[PBEsol+SOC] CoRh7 [Fm-3m] (remark: not the ground state): density of states within about 0.2 eV of the Fermi energy = 1.380 states/eV per atom, maximum site-projected spin moment = 1.904 μB, maximum absolute local orbital moment = 0.103 μB
[RS-DDH+SOC] N2O3Zr3 [Cmcm]: calculated band gap Eg = 4.35 eV
[revTPSS] FeNbV [Imma]: density of states within about 0.2 eV of the Fermi energy = 1.242 states/eV per atom
[DFT (r2SCAN)] AlAs2B3P2 [Cmm2]: unit-cell edge length a = 6.920 Å, cell parameter along the b axis = 6.984 Å, c = 4.923 Å, mass density = 3.785 g/cc, mean nearest-neighbour distance = 2.090 Å, average nearest-neighbor distance around P (CN = 4) = 2.099 Å
[EAM (force field)] Ag2Pd5Pt [Immm]: bulk elastic modulus = 177 GPa
[BEEF-vdW] AgGaHg2Se4 [I-42m]: calculated band gap Eg = 0.00 eV
[r2SCAN+SOC] LaPtGe3 [I4mm], -1.5% uniaxial strain along [001]: calculated band gap Eg = 0.00 eV
[DFT-PBEsol] dititanium nitride (Ti2N) [Cmcm]: density of states within about 0.2 eV of the Fermi energy = 0.502 states/eV per atom, Voigt–Reuss–Hill shear modulus = 109.3 GPa, modulus of elasticity (Hill average) = 271.6 GPa, direction-averaged Drude plasma frequency = 3.826 eV, mean ρ0 × λ over crystal directions = 13.42 10⁻¹⁶ Ω m², ν (Hill average) = 0.243
[rev-vdW-DF2] LuRuSn [P4/nmm], on the lattice of LaRuSn: density of states within about 0.2 eV of the Fermi energy = 0.801 states/eV per atom
[CHGNet 0.3.0 (machine-learned potential)] zinc-blende indium monophosphide, ε_biax = -2% in the (110) plane: lowest zone-center optical phonon frequency (negative if imaginary) = 184.7 cm^-1
[PET-OMat-S (machine-learned potential)] MoGe [P213]: mean atomic volume = 15.6 Å³/atom
[optB88-vdW] Ga2Rh3Zn [P4/mmm]: density of states within about 0.4 eV of the Fermi energy = 0.241 states/eV per atom